Q: What does r²SCAN give for tetragonal Mg4PbP2Sb2 in P4/mmm, #123?
A: The average volume per atom is 27 Å3/atom.

Q: What does SevenNet-0 (machine-learned potential) give for Sc2TaNbSe6 in R3 (+2% biaxial strain in the (0001) plane)?
A: The average volume per atom is 23 Å3/atom.

Task: estimate the SevenNet-l3i5 (machine-learned potential) result for tetragonal Ba2NbSnO6 in P4/mmm, #123.
Answer: C44 68.51 GPa, Poisson's ratio from the Hill-averaged bulk and shear moduli 0.237, longitudinal wave velocity of the polycrystalline aggregate 5.677 km/s, S-wave velocity of the polycrystalline material 3.334 km/s and elastic Debye temperature θ_D 448.4 K

Task: estimate the PBE+D3(BJ) result for SeS in C2 (C2 order with 33% unlike pairs).
Answer: theoretical bandgap energy 1.0 eV